DFT results

Calculations on Ta2C(0001) (P-3m1) on a Sb(0001) (R-3m) substrate with r2SCAN+rVV10 yield a separation work of 2.01 J/m², a minimum interfacial distance of 2.70 Å and a CPD of 0.792 eV. Calculations on P63/mmc Co(0001) on Pm-3m SrZrO3(100) with r2SCAN+rVV10 (remark: this method failed a lab check: work of separation) yield a separation work of 1.37 J/m². With r2SCAN+rVV10, we obtain for RbH(110) (Fm-3m) on a CaTiO3(100) (Pnma) substrate a separation work of 0.944 J/m², a minimum interfacial distance of 1.93 Å and an interface dipole Δ of -2.70 eV. Calculations on La2O2S(0001) (P-3m1) on a BaSnO3(100) (Pm-3m) substrate with r2SCAN+rVV10 yield a separation work of 1.41 J/m², a minimum interfacial distance of 2.02 Å and an interface dipole Δ of -0.246 eV. With r2SCAN+rVV10, we obtain for GeO2(100) (P42/mnm) on a LiF(100) (Fm-3m) substrate a separation work of 0.427 J/m², a minimum interfacial distance of 2.10 Å and an interface dipole Δ of 0.224 eV. With r2SCAN+rVV10, we obtain for InSe(0001) (P63/mmc) on a MoTe2(0001) (P63/mmc) substrate a separation work of 0.243 J/m², a minimum interfacial distance of 3.71 Å and an interface dipole Δ of 0.100 eV. Calculations on NdTe(100) (Fm-3m) on a LaMg2(100) (Fd-3m) substrate with r2SCAN+rVV10 yield a separation work of 1.02 J/m², a minimum interfacial distance of 3.09 Å and a CPD of -0.190 eV. Calculations on InP(110) (F-43m) on a Ge(110) (Fd-3m) substrate, lattice match 3 with r2SCAN+rVV10 yield a separation work of 1.55 J/m², a minimum interfacial distance of 2.37 Å and an interface dipole Δ of -0.00339 eV. Calculations on P21/c HfO2(11-1) on I4/mmm Ca4Bi2O(001) with r2SCAN+rVV10 yield a separation work of 0.752 J/m², a minimum interfacial distance of 2.29 Å and an interface dipole Δ of -0.481 eV. With r2SCAN+rVV10, we obtain for K3OI(110) (Pm-3m) on an InP(110) (F-43m) substrate a separation work of 0.304 J/m², a minimum interfacial distance of 3.18 Å and an interface dipole Δ of -2.33 eV. Calculations on TaSi2(10-11) (P6422) on a NbAu2(10-10) (P6/mmm) substrate, lattice match 2 with r2SCAN+rVV10 yield a separation work of 4.63 J/m², a minimum interfacial distance of 2.50 Å and a CPD of 0.565 eV. With r2SCAN+rVV10, we obtain for I4/mmm Sr3Ti2O7(001) on Fm-3m Li2S(110) a separation work of 0.971 J/m², a minimum interfacial distance of 1.93 Å and an interface dipole Δ of -2.14 eV. Calculations on ZnCr2O4(111) (Fd-3m) on a CaPdF6(01-12) (R-3) substrate with r2SCAN+rVV10 yield a separation work of 1.27 J/m², a minimum interfacial distance of 1.88 Å and an interface dipole Δ of -1.81 eV. Calculations on BaAg5(0001) (P6/mmm) on a CoSi2(111) (Fm-3m) substrate with r2SCAN+rVV10 yield a separation work of 2.12 J/m², a minimum interfacial distance of 2.42 Å and a CPD of -1.01 eV. Calculations on MoSe2(0001) (P63/mmc) on an Ag2ZnSnS4(001) (I-42m) substrate with r2SCAN+rVV10 yield a separation work of 0.406 J/m², a minimum interfacial distance of 2.72 Å and an interface dipole Δ of -0.470 eV. With r2SCAN+rVV10, we obtain for C2/m Nb6C5(110) on I4/mmm BaO2(110) (remark: this method failed a lab check: work of separation) a separation work of 4.03 J/m².